Task: estimate the r2SCAN result for Pb2YbSbO6 in C2/m.
Answer: mean Bader charge (Pb) 1.39 e, mean Bader charge (Yb) 2.17 e, mean Bader charge (Sb) 3.07 e and mean Bader charge (O) -1.34 e

Q: What does r2SCAN give for Yb3Ga4Ge6 in C2/m?
A: The mean Bader charge (Yb) is 1.40 e, the mean Bader charge (Ga) is 0.08 e and the mean Bader charge (Ge) is -0.75 e.

Q: What does r2SCAN give for RaSrYNbO6 in C2/c?
A: The mean Bader charge (Ra) is 1.60 e, the mean Bader charge (Sr) is 1.65 e, the mean Bader charge (Y) is 2.21 e, the mean Bader charge (Nb) is 2.86 e and the mean Bader charge (O) is -1.39 e.

Task: estimate the r2SCAN result for HfNb2Ir in F-43m.
Answer: mean Bader charge (Hf) 1.33 e, mean Bader charge (Nb) 0.43 e and mean Bader charge (Ir) -2.19 e

Task: estimate the r2SCAN+rVV10 result for Ba3GeO in Pnma.
Answer: mean Bader charge (Ba) 1.21 e, mean Bader charge (Ge) -2.14 e and mean Bader charge (O) -1.48 e

Q: What does r2SCAN+U give for Li11Co2O8 in Pmm2?
A: The mean Bader charge (Li) is 0.88 e, the mean Bader charge (Co) is 1.35 e and the mean Bader charge (O) is -1.55 e.

Task: estimate the r2SCAN+U result for Mn2GaO4 in P4122.
Answer: mean Bader charge (Mn) 1.66 e, mean Bader charge (Ga) 1.98 e and mean Bader charge (O) -1.33 e

Q: What does r2SCAN+rVV10 give for Rb2HgI2Cl2 in P21/m?
A: The mean Bader charge (Rb) is 0.85 e, the mean Bader charge (Hg) is 0.55 e, the mean Bader charge (I) is -0.42 e and the mean Bader charge (Cl) is -0.71 e.

Task: estimate the r2SCAN result for CaPdZn4 in F-43m.
Answer: mean Bader charge (Ca) 1.32 e, mean Bader charge (Pd) -0.74 e and mean Bader charge (Zn) -0.14 e

Q: What does r2SCAN+rVV10 give for Lu(OH)2Cl in P21/m?
A: The mean Bader charge (Lu) is 2.25 e, the mean Bader charge (O) is -1.33 e, the mean Bader charge (H) is 0.59 e and the mean Bader charge (Cl) is -0.77 e.

Task: estimate the r2SCAN+rVV10 result for Sr6Bi2P in P21/c.
Answer: mean Bader charge (Bi) -2.19 e and mean Bader charge (P) -2.11 e

Q: What does r2SCAN give for Ba2Cu3AuSb4 in P-4m2?
A: The mean Bader charge (Ba) is 1.29 e, the mean Bader charge (Cu) is -0.08 e, the mean Bader charge (Au) is -0.69 e and the mean Bader charge (Sb) is -0.41 e.